Computed values

With r2SCAN, we obtain for Sr2GeO2Te2 (C2/m) a hole effective mass (harmonic mean over directions) of 0.380 m_0.
With r2SCAN, we obtain for In2HfBr2I4 (C2/m) (+1.5% biaxial strain in the (100) plane) (remark: doubtful) a hole effective mass (harmonic mean over directions) of 0.831 m_0.
Calculations on YTaO4 (yttrium tantalate) (P-4m2) with r2SCAN (remark: doubtful) yield a hole effective mass (harmonic mean over directions) of 1.381 m_0.
With TASK, we obtain for CsGaTe2 (Ama2) a hole effective mass (harmonic mean over directions) of 1.011 m_0.